DFT results

1. trigonal NaMnTe₂ (space group P312): r2SCAN magnetization M 1.00 μ_B/atom